Computed values

TiSnS2Se2 (P3m1) / rev-vdW-DF2 / cell volume per atom 23.0 Å³ per atom
L1₂-ordered Pt3Ag / PBE+rVV10L (remark: doubtful) / electronic density of states near the Fermi level (within about 0.2 eV) 0.950 states/eV per atom
BaAl2SnO6 (P4/mmm) / SevenNet-l3i5 (machine-learned potential) / formation energy from the elements -2.19 eV/atom
Cd2Ta2O7 (Fd-3m), +2.25% shear deformation between [001] and [110] / PBEsol / E_strain 1.853 meV atom⁻¹ / τ 2.073 GPa
Ge5S2Te3 (I4/mmm) / PBEsol / cell volume per atom 23.3 Å³ per atom
alpha-YC2 / PBEsol / lattice parameter a 3.624 Å / unit-cell parameter c 6.149 Å / mass density 4.644 g/cm3 / mean nearest-neighbour (NN) spacing 1.676 Å; vs observed: a = 3.66, c = 6.169 Å (tetragonal, CaC2 type), density 4.528 g/cm³ (CaC2 type)
cubic InN / r²SCAN / bulk modulus 139 GPa; vs observed: InN (wurtzite, P63mc): bulk modulus 125.5 GPa (X-ray diffraction)
LaScGaN3 (P3m1) / PW91 / hole effective mass mh* harmonically averaged over directions 0.873 m₀